Computed values

AlP (110) covered by InGaN₂ (100) [wurtzite (11-20)] was studied in r2SCAN+rVV10, where its work of separation equals 1.81 J/m2, its minimum interfacial distance equals 1.77 angstrom and its interface dipole potential equals -1.37 eV.
InF₃ (01-12) covered by TiS₃ (001) was studied in r2SCAN+rVV10, where its work of separation equals 0.289 J/m2, its minimum interfacial distance equals 2.95 angstrom and its interface dipole potential equals -0.530 eV.
Within r2SCAN+rVV10, HfPdSn (100) covered by cubic SrZrO₃ (100) is found to have a work of separation of 1.57 J/m2, a minimum interfacial distance of 2.07 angstrom and an interface dipole potential of -1.65 eV.
Within r2SCAN+rVV10, P42/mnm TaO2(100) on P42/nmc HfO2(100) (remark: this method failed a lab check: work of separation) is found to have a work of separation of 1.52 J/m2.
Pd₃S (111) covered by WC (10-11) was studied in r2SCAN+rVV10, where its work of separation equals 4.11 J/m2, its minimum interfacial distance equals 2.05 angstrom and its contact potential difference Φ(WC) − Φ(Pd₃S) equals -0.552 eV.
Within r2SCAN+rVV10, Pd₇Se₂ (10-1) covered by Na (110) is found to have a work of separation of 1.73 J/m2, a minimum interfacial distance of 2.70 angstrom and a contact potential difference Φ(Na) − Φ(Pd₇Se₂) of -2.14 eV.
ZnSe (110) covered by LiRhO₂ (10-14) was studied in r2SCAN+rVV10, where its work of separation equals 1.15 J/m2, its minimum interfacial distance equals 1.98 angstrom and its interface dipole potential equals -0.827 eV.
Within r2SCAN+rVV10, SrTiO₃ (100) covered by ScGe (010) (remark: this method failed a lab check: work of separation) is found to have a work of separation of 2.53 J/m2.
Within r2SCAN+rVV10, CdTe (110) covered by Cu₂S (100) is found to have a work of separation of 0.305 J/m2, a minimum interfacial distance of 2.58 angstrom and an interface dipole potential of 0.159 eV.
Within r2SCAN+rVV10, Ba₂ZnO₃ (010) covered by Zn₂SnO₄ (001) [spinel (100)] is found to have a work of separation of 1.59 J/m2, a minimum interfacial distance of 1.90 angstrom and an interface dipole potential of 2.79 eV.
CuGaO₂ (01-12) covered by BaZnO₂ (01-12) was studied in r2SCAN+rVV10, where its work of separation equals 1.21 J/m2, its minimum interfacial distance equals 1.84 angstrom and its interface dipole potential equals -0.361 eV.
Within r2SCAN+rVV10, BaHI (001) covered by MgTe (10-10) is found to have a work of separation of 0.241 J/m2, a minimum interfacial distance of 3.20 angstrom and an interface dipole potential of 0.239 eV.
Within r2SCAN+rVV10, Nb₃Te (111) covered by Al (111) is found to have a work of separation of 3.21 J/m2, a minimum interfacial distance of 2.71 angstrom and a contact potential difference Φ(Al) − Φ(Nb₃Te) of 0.471 eV.
Pm-3m ScAl3(100) on Fm-3m TaN(100) was studied in r2SCAN+rVV10, where its work of separation equals 2.03 J/m2, its minimum interfacial distance equals 2.19 angstrom and its contact potential difference Φ(ScAl₃) − Φ(TaN) equals 0.720 eV.
TbVO₄ (100) covered by HgCdTe₂ (100) [zincblende (110)] was studied in r2SCAN+rVV10, where its work of separation equals 0.532 J/m2, its minimum interfacial distance equals 2.38 angstrom and its interface dipole potential equals 0.0668 eV.
Within r2SCAN+rVV10, a two-layer CrSiTe₃ slab (remark: this method failed a lab check: work of separation) is found to have a work of separation of 0.274 J/m2.
Within r2SCAN+rVV10, CuInS₂ (101) covered by SiB₃ (010) is found to have a work of separation of 1.86 J/m2, a minimum interfacial distance of 1.93 angstrom and an interface dipole potential of -0.491 eV.
Within r2SCAN+rVV10, AgInTe₂ (110) covered by Zr (10-11) (remark: this method failed a lab check: work of separation) is found to have a work of separation of 2.16 J/m2.
Within r2SCAN+rVV10, MgGeP₂ (110) covered by CoSi₂ (111) (remark: this method failed a lab check: work of separation) is found to have a work of separation of 1.60 J/m2.
Sr-terminated SrZrO₃ (010) covered by Ce (111) was studied in r2SCAN+rVV10 (remark: this method failed a lab check: a work of adhesion's change between two substrates), where its work of separation equals 1.21 J/m2, its min(W_sep, 2γ_metal) equals 1.21 J/m2 and its Young contact angle θY equals 99.2 °.
P63/mmc Al5C3N(0001) on P21/c SrBiO3(011) was studied in r2SCAN+rVV10, where its work of separation equals 1.01 J/m2, its minimum interfacial distance equals 1.80 angstrom and its interface dipole potential equals 0.982 eV.
Within r2SCAN+rVV10, SiC (110) [F-43m] covered by cubic GeTe (100) is found to have a work of separation of 1.66 J/m2, a minimum interfacial distance of 2.08 angstrom and an interface dipole potential of -0.269 eV.
Within r2SCAN+rVV10, CdF₂ (110) covered by GaAs (110) is found to have a work of separation of 1.25 J/m2, a minimum interfacial distance of 1.93 angstrom and an interface dipole potential of 0.926 eV.
Within r2SCAN+rVV10, FeNi (100) covered by Na (110) is found to have a work of separation of 1.65 J/m2, a minimum interfacial distance of 2.80 angstrom and a contact potential difference Φ(Na) − Φ(FeNi) of -1.51 eV.